| compound | space group | functional | compression modulus [GPa] |
|---|---|---|---|
| BiBaPO6 | P312, No. 149 | SevenNet-0 (machine-learned potential) | 86 |
| V4CrMn3 | P4/mmm | PET-OMat-S (machine-learned potential) | 220 |
| MoHfTi2C4 | C2/m, No. 12 | PBEsol | 284 |
| Zn3HgSe4 | P-4m2, No. 115 | Stillinger-Weber (force field) | 61 |
| WTaS3Se | P3m1, No. 156 | rVV10 | 56 |
| Tl2PbSe2O8 | R-3m, No. 166 | r²SCAN | 37 |
| GeTe2 | I-42d, No. 122 | WC | 24 |
| Mo3Al | Fm-3m, No. 225 | vdW-DF3-opt2 | 222 |